1. amorphous form of In2O3, metal with a share of the trapped electrons at an O vacancy (charge 0): r2SCAN ΔSCF (remark: not checked against measurements; a learned potential made the glass; most sites may ionize in a larger cell; some sites aren't minima in HSE06; some sites include a lasting rearrangement of the glass) In 3d XPS binding-energy shift from the element's average in the defect-free film (mean over the 6 sites 5-fold coordinated by O) -0.19 eV
2. amorphous InGaZnO4 generated with a cooling rate of 270 K/ps, O atom (bonded to 1 In, 1 Ga and 2 Zn; to 1 In, 1 Ga and 1 Zn without the defect; 3.53 Å from the defect) at interstitial H (charge -1; as a hydroxyl; nearest metals Zn at 2.5 Å, Ga at 2.8 Å, In at 2.9 Å, Zn at 3.0 Å and Ga at 3.1 Å): r²SCAN (remark: such values missed their lab check; a learned potential made the glass; metals trap two of the electrons, and in HSE06 such forms are almost never as stable as charge +1; includes a lasting rearrangement of the glass) ¹⁷O quadrupole coupling C_Q (eQV_zz/h) 3.31 MHz, η (EFG) 0.39
3. CH3CO adsorbed on Mo(110): optB88-vdW//rev-vdW-DF2 (remark: the same calculation in rev-vdW-DF2 missed its lab check) formation energy w.r.t. CH4(g) + H2O(g) + H2(g) 0.51 eV
4. β-silicon nitride, P_Si center, charge 0, spin 1/2, about C1 symmetry, nucleus: Si with 4 N at 1.72 to 1.74 Å, 3.13 Å from the atom with the most spin: r2SCAN on HSE06 geometries (remark: this charge is never the stable one) local spin population from Voronoi analysis 0.030 electrons
5. antipolar orthorhombic ZrO2 (space group Pbca) with substitutional yttrium at 6.25% of cation sites, charge-compensating vacancies at 1.56% of O sites and uncompensated vacancies at another 1.56% of O sites, stress-free, one quasi-random Zr30Y2O62 cell: LDA (remark: not checked against measurements) energy relative to the polar orthorhombic Pca2_1 phase -8.3 meV per formula unit
6. fully strained (unrelaxed in-plane) epitaxial Pt layer on Al(100), 2 monolayers: r2SCAN+rVV10 work function, φ 5.86 eV, shortest bond from the contact layer to a substrate Al atom 2.55 angstrom, magnitude of the Hirshfeld spin population N↑ − N↓ per atom in the top layer 0.00 Bohr magnetons, top-layer d-band centroid relative to the Fermi energy -1.79 eV
7. otherwise H-covered Si(001)-2×1, reaction SiCl3* + H* → SiCl2* + HCl(g) (elimination from an adsorbed fragment; the group's Cl leaves with the other site's H, and its Si atom bonds to that site) at the two atoms of one dimer (Si-SiCl3 and Si-H), 2.36 nm² cell: RPBE//r2SCAN+rVV10 (remark: not checked against measurements) net reaction energy to the desorbed, separated products 1.79 eV, ΔE(ads. products), pre-desorption reaction energy 1.93 eV, desorption energy E_des (gaseous product) -0.15 eV
8. amorphous In-Ga-Zn oxide (In:Ga:Zn = 1:1:2), In atom (with a share of the trapped electrons; neighbours O at 2.12, 2.20, 2.35, 2.39 and 2.44 Å; nearest metal In at 2.74 Å; 2.7 Å from the defect) at interstitial H (charge -1; as a hydroxyl; nearest metals Ga at 2.4 Å, In at 2.7 Å, In at 2.8 Å, Zn at 3.0 Å and In at 3.0 Å): r2SCAN ΔSCF (remark: not checked against measurements; a learned potential made the glass; it may ionize in a larger cell; metals trap two of the electrons, and in HSE06 such forms are almost never as stable as charge +1; includes a lasting rearrangement of the glass; without the cell's charged background, about 0.2 eV higher per unit of positive charge) In 3d binding energy relative to the average for indium in the defect-free film -0.19 eV
9. AlN(0001), with NH2 on three in four of the top Al atoms and NH3 on the rest, etch step *Al + *NH2 + HI(g) → *Al-I + NH3(g) (HI turning NH2 into NH3), 1.00 nm² cell: HSE06-D3(BJ)//r2SCAN+rVV10 (remark: one edge is a state of the slab's back; other bonds change too; the polar slab has an unscreened field) calculated electronic band gap of the thin slab model at the end of the step, including surface states, with any evolved gas removed 2.38 eV, highest occupied eigenvalue of the reacted slab, referenced to the vacuum level, with no gas-phase products present -5.54 eV, lowest unoccupied energy level of the slab relative to vacuum after the reaction step and removal of any gaseous product -3.16 eV
10. 2H-molybdenum disulphide in P6_3/mmc, Co_i center, with the pure elements as reservoirs: r2SCAN+rVV10 with HSE06 band edges (remark: a lower state may be missing; not checked against measurements) defect formation energy with E_F halfway between the VBM and CBM 1.15 eV, q minimizing the formation energy E_f(q) at E_F = E_g/2 above the VBM 0.00 e
11. interstitial N in the Σ9 (221)[1-10] symmetric tilt GB of CsCl-structure NiAl, one solute atom per 0.74 nm²: PBEsol (remark: not checked against measurements) lowest segregation energy relative to an interstitial site in bulk NiAl (negative = favored) -1.28 eV
12. gas-phase negative ion formation via e⁻ + GeHFCl → GeFCl⁻ + H: ωB97M-V//ωB97X-D3(BJ) (remark: not checked against measurements) thermodynamic energy threshold E_thr at 0 K 0.00 eV
13. layered hexagonal (held flat) GaN with Zn on 4.17% of the cation sites and Si on 4.17% of the cation sites, stress-free, one quasi-random Ga44Zn2Si2N48 cell: LDA (remark: not checked against measurements) total energy difference with respect to the wurtzite phase 478.7 meV per formula unit
14. CH3CCH* → CH3CC* + H* on Ir(111): optB88-vdW//rev-vdW-DF2 (remark: the same calculation in rev-vdW-DF2 missed its lab check) intrinsic activation energy of the surface step, from the adsorbed reactant 1.32 eV, transition-state energy referenced to the vapor-phase reactant -1.58 eV
15. krypton–rhenium neutral-atom pair in isolation, lowest electronic state found, positive if the Re end is positive: scalar-relativistic r2SCAN dipole moment at a separation of 1.4 Å -0.19 D, dipole moment at a separation of 1.5 Å -0.35 D, dipole moment at a separation of 1.6 Å -0.59 D, dipole moment at a separation of 1.8 Å -1.17 D, dipole moment at a separation of 2 Å -3.93 D, dipole moment at a separation of 2.2 Å -3.60 D
16. the aqueous conversion of [Hg(NH3)2(H2O)3]²⁺ (trigonal bipyramidal, singlet) to [Hg(NH3)2]²⁺ (linear, singlet), balanced by liquid water: ωB97M-V/SMD//B3LYP-D4 with no outer waters (remark: not checked against measurements) standard Gibbs energy difference (products − reactants) at 25 °C -3.8 kJ mol⁻¹
17. amorphous In-Zn mixed oxide with a molar In-to-Zn ratio of 5:1, O atom (of a hydroxyl; neighbours In at 2.13 Å (which has 6 O), In at 2.42 Å (5 O), In at 2.50 Å (6 O), In at 2.62 Å (5 O); H at 1.014 Å; 1.01 Å from the defect) at interstitial H (charge -1; as a hydroxyl; nearest metals In at 2.5 Å, In at 2.6 Å, In at 2.6 Å, In at 2.7 Å and In at 3.0 Å): r2SCAN ΔSCF (remark: a learned potential made the glass; it may ionize in a larger cell; metals trap two of the electrons, and in HSE06 such forms are almost never as stable as charge +1; includes a lasting rearrangement of the glass; without the cell's charged background, about 0.2 eV higher per unit of positive charge) O 1s binding energy relative to the average for oxygen in the defect-free film 0.44 eV
18. gas-phase reaction Si(CH3)3(OCH3) + Si(OH)(OSiH3)3 → Si(CH3)3(OSi(OSiH3)3) + CH3OH, second reactant: a molecular model of a lone silanol; surface modeled: silica: ωB97X-D3(BJ) reacting Si-O bond length in reactant 1 1.66 angstrom, first-reactant Mayer bond order for the Si–O bond that undergoes reaction 1.12, Si partial charge in the first reactant (Hirshfeld scheme) 0.43 e, H–O bond length (reacting bond, second reactant) 0.96 angstrom, Mayer bond order of the reacting H-O bond in the second reactant 0.93
19. O-covered Ru(0001) (1.0 O atoms per nm² on the terrace), etch step *RuO2 + *O → RuO3(g) (the Ru is an adatom, and takes O from the terrace), 1.01 nm² cell: r2SCAN+rVV10 q_TS(O) of the reacting atom (Bader) -0.87 e
20. amorphous In-Ga mixed oxide with a molar In-to-Ga ratio of 1:5, Ga atom (bonded to 5 O; 2.39 Å from the defect) at an O vacancy holding two H (charge +2; as one H on metal and a hydroxyl; the missing O was bonded to 1 In and 3 Ga; nearest metals Ga at 1.9 Å, Ga at 2.2 Å, Ga at 2.3 Å, In at 2.5 Å and Ga at 3.6 Å): r²SCAN (remark: not checked against measurements; a learned potential made the glass; without the cell's charged background, about 0.2 eV higher per unit of positive charge; with the core hole its sign may differ) initial-state Ga 1s core-level binding energy shift relative to the Ga average in the defect-free film 0.47 eV, initial-state chemical shift of the Ga 1s XPS binding energy from the same atom's defect-free value 0.34 eV
21. amorphous HfO2 with 6.7×10¹⁴ OH/cm², reaction [C4H4N]* + HfCl4 → Cl* + [C4H4N]HfCl3 at a full inhibitor layer of pyrrole (bound by pyrrole + OH* → C4H4N* + H2O; 3.3 per nm²), less one molecule per cell,, 1.19 nm² cell, gas at 10 Pa: transition-state theory on ωB97M-V//r2SCAN+rVV10 (remark: not checked against measurements; from a constrained structure, not a true saddle; one patch of a glass that a learned potential made; the products lie above the transition state; with estimated vibrations) activation energy for reaction out of the adsorbed state from the Arrhenius equation at 250 °C 1.37 eV, base-10 logarithm of the unimolecular rate constant from the adsorbed state in s⁻¹ at 250 °C -0.1, log10 of the reaction probability per impingement at T = 250 °C 0.0
22. tetragonal (P42/nmc) ZrO2 doped with 3.12 at.% Si (cation basis), stress-free, one quasi-random Zr31SiO64 cell: PBEsol (remark: not checked against measurements) shortest lattice parameter of the pseudocubic cell 5.063 angstrom, middle pseudocubic lattice parameter 5.063 angstrom, max(a_pc, b_pc, c_pc) 5.165 angstrom
23. manganese–zinc neutral-atom pair in isolation, lowest electronic state found, relative to the separate atoms: scalar-relativistic PBE0 (remark: not checked against measurements) interaction potential at an internuclear distance of 0.25 Å 8027.5 eV, interaction potential at an internuclear distance of 0.3 Å 5197.8 eV, interaction potential at an internuclear distance of 0.35 Å 3556.7 eV, interaction potential at an internuclear distance of 0.4 Å 2494.3 eV, interaction potential at an internuclear distance of 0.45 Å 1714.3 eV, interaction potential at an internuclear distance of 0.5 Å 1202.6 eV
24. wurtzite AlN with 25% Mg and 12.5% V on the cation sublattice, stress-free, one quasi-random Al30Mg12V6N48 cell: PBEsol (remark: the gap is narrow, which makes responses unsure) clamped static relative permittivity perpendicular to the c axis 10.90, c-axis static dielectric constant, strain-clamped 14.11
25. H-terminated 4H-SiC(0001) (one H per surface Si atom), reaction Si-H* + MoO2Cl2 → Si-(MoO2Cl2·H)*, 0.98 nm² cell: r2SCAN+rVV10 (remark: this method missed its lab check on barriers; on the hexagonally stacked one of this polytype's two terraces) ΔE‡ (from the adsorbed state) 1.11 eV, transition-state energy referenced to the reactants at infinite separation 0.81 eV
26. the reaction 3 MoOCl4(g) + SiCl4(g) + 11 H2(g) → Mo3Si(s) + 16 HCl(g) + 3 H2O(g): ωB97M(2) with measured sublimation enthalpies and rev-vdW-DF2's formation energy of the solid (remark: the same calculation in ωB97M-V missed its lab check) heat of reaction at 298 K (ΔH) 0.47 eV
27. amorphous SiO2 with 4.1×10¹⁴ OH/cm², HfCl4 adsorbed on a full inhibitor layer of HCOOH (bound by HCOOH + OH* → CHO2* + H2O; 4.1 per nm²), less one molecule per cell,, 1.45 nm² cell: HSE06-D3(BJ)//r2SCAN+rVV10 (remark: not checked against measurements; one patch of a glass that a learned potential made; the slab has a lower form) molecular adsorption energy (negative if bound) -1.07 eV
28. Pb in Fm-3m, (223) surface, unreconstructed, vicinal to (111): r2SCAN+rVV10 on rescaled PBEsol geometries (remark: not checked against measurements) work function 3.87 eV [experiment: Pb (Fm-3m): work function = 3.97 eV (photoelectric)]
29. hydroxylated m-ZrO2(-111) slab carrying 4.5 bridging OH per nm², (dimethylamino)trimethylsilane adsorbed, 1.33 nm² cell, gas at 10 Pa: transition-state theory on optB88-vdW//r2SCAN+rVV10 (remark: not checked against measurements; includes a rearrangement of the surface) log10 of the fractional coverage of physisorbed or chemisorbed intact molecules in equilibrium with the gas at 250 °C, not counting reactions -4.8
30. K single atom on pristine 1T-phase SnS2 monolayer, free-standing, where it lands, in a periodic sheet of 48 atoms: HSE06+rVV10 on r2SCAN+rVV10 geometries (remark: the spin state depends on the k-mesh) highest occupied molecular orbital (HOMO) energy with respect to the vacuum on the atom's side of the sheet -4.08 eV, ε_LUMO relative to E_vac on the atom's side -3.80 eV
31. reaction COH* → OH* + C* on Si-terminated hexagonal MoSi2(10-11): rev-vdW-DF2 (remark: this method missed its lab check) intrinsic activation energy of the surface step, from the adsorbed reactant 0.69 eV
32. fragmentation of an isolated GaCl2(OCH2CF3) molecule into GaCl2⁻ and OCH2CF3 upon electron attachment: B2GP-PLYP-D3(BJ)//ωB97X-D3(BJ) (remark: not checked against measurements) thermodynamic energy threshold E_thr at 0 K 0.83 eV